DFT results

Calculations on Rb2HgAcF8 (rubidium mercury actinium fluoride) (No. 2) with r2SCAN yield an atomic volume of 18.6 A^3/atom.
Calculations on C8H6O5Zn (Pca21) with r2SCAN+rVV10 yield an electron occupation of the 3d subshell per zinc atom of 9.9, an occupied Zn 3d band center relative to the valence band maximum of -4.08 eV, an electron occupation of the 1s subshell per hydrogen atom of 0.6, an occupied H 1s band center relative to the valence band maximum of -5.57 eV, an electron occupation of the 2p subshell per carbon atom of 2.6 and an occupied C 2p band center relative to the valence band maximum of -4.31 eV.
Calculations on intermetallic Zr2Pt9Zn (No. 123) with r2SCAN yield an ω_p of 3.47 eV, a Fermi velocity v_F (rms) of 3.70 ×10⁵ m/s, a ρ_0 × λ of 17.6 ×10⁻¹⁶ Ω m², a smallest principal plasma frequency of 3.26 eV, a largest intraband plasma frequency of 3.56 eV and a ρλ along the most favorable axis of 16.3 ×10⁻¹⁶ Ω m².
Calculations on BiTeSe4 (No. 10) with r2SCAN+rVV10 yield a real relative permittivity (n² − k²) at 633 nm of 23 and a dielectric loss factor ε″ at 633 nm wavelength of 14.
With r2SCAN, we obtain for SrIr2B2 (Fddd) a real relative permittivity (n² − k²) at 633 nm of 8.5 and a dielectric loss factor ε″ at 633 nm wavelength of 13.
Calculations on intermetallic CaNiZn2 (No. 63) with r2SCAN yield an ω_p of 4.87 eV, a Fermi velocity v_F (rms) of 5.53 ×10⁵ m/s, a ρ_0 × λ of 12.6 ×10⁻¹⁶ Ω m², a smallest principal plasma frequency of 3.13 eV, a largest intraband plasma frequency of 5.91 eV and a ρλ along the most favorable axis of 9.67 ×10⁻¹⁶ Ω m².
With HSE06, we obtain for Rb2Ag3Cl5 (rubidium silver chloride) (No. 12) a computed minimum direct band gap of 3.55 eV and a computed band gap with SOC of 3.33 eV.
Calculations on intermetallic Sc2MnIn (No. 123) with r2SCAN yield an E_form of -0.33 eV atom⁻¹.